formula, case, theory, remark, result
second transition state in the aqueous cleavage of the Si-H bond of Si(SiH3)3-H (a cluster model of silicon) by HF2⁻ with NH4⁺, "3 further explicit waters, etchant at 1 mol/L, its parts already together, associative path; at this point: Si-H breaks and H transfer", B3LYP-D4/C-PCM, -, Si–H(leaving group) distance 1.912 Å; imaginary frequency (absolute value) 376 1/cm
first intermediate in the aqueous oxidation of the Si-H bond of Si(NH2)3-H (a cluster model of hydrogen-rich nitride or polysilazane) by H2O2, "3 further explicit waters, etchant at 1 mol/L, multistep oxidation; at this point: adduct", B3LYP-D4/C-PCM, -, "Si–H(leaving group) distance 1.489 Å; length of the new Si-O bond 1.791 Å; ∠(new bond, bond to LG) 85 °"
first intermediate in the aqueous cleavage of the Si-H bond of Si(NH2)3-H (a cluster model of hydrogen-rich nitride or polysilazane) by water, "3 further explicit waters, in pure water, associative path; at this point: adduct", B3LYP-D4/C-PCM, -, "Si–H(leaving group) distance 1.489 Å; length of the new Si-O bond 1.751 Å; ∠(new bond, bond to LG) 97 °"
third intermediate in the aqueous oxidation of the Si-H bond of Si(OH)F2-H by peracetic acid, "3 further explicit waters, etchant at 1 mol/L, multistep oxidation; at this point: adduct", B3LYP-D4/C-PCM, -, Si–H(leaving group) distance 1.482 Å
gaseous SiH3(NH2), name: aminosilane, ωB97X-D3(BJ), -, Si–H distance (center to ligand) 1.483 Å; internuclear separation R(Si–N) 1.724 Å; smallest ∠(H–Si–H) 107 °; ∠(H–Si–H)_max 111 °; smallest ∠(H–Si–N) 108 °; maximum H-Si-N angle 116 °
gaseous SiHF2Cl⁻, "doublet, anion of: chlorodifluorosilane", ωB97X-D3(BJ), the ion is at best metastable, internuclear separation R(Si–H) 1.499 Å; shortest centre–ligand Si–F bond distance 1.639 Å; longest center-to-ligand Si–F distance 1.686 Å; internuclear separation R(Si–Cl) 2.351 Å; smallest ∠(Cl–Si–F) 93 °; maximum Cl-Si-F angle 165 °
the reactant complex of the gas-phase protolysis SiH3N(CH3)2 + HCOOH → SiH2(N(CH3)2)(OCHO) + H2, singlet, ωB97X-D3(BJ), -, Si–H distance (bond broken in the reaction) 1.48 Å; Mayer bond order of the Si–H bond broken in the reaction 0.96; H–O distance (bond broken in the reaction) 1.02 Å; Mayer bond order of the H–O bond broken in the reaction 0.88; silicon–oxygen distance for the bond that the reaction forms 3.17 Å; Mayer bond index of the Si-O bond that the reaction creates 0.04
the first transition state in the aqueous oxidation of the Si-H bond of Si(OSiH3)3-H (a cluster model of silicon's native oxide) by HOCl, "3 further explicit waters, etchant at 1 mol/L, multistep oxidation; at this point: Si-O forms and H transfer", B3LYP-D4/C-PCM, -, Si–H(leaving group) distance 1.469 Å; imaginary frequency (absolute value) 345 1/cm; length of the partially formed Si-O bond 2.122 Å; bond angle between the attacking and departing groups 80 °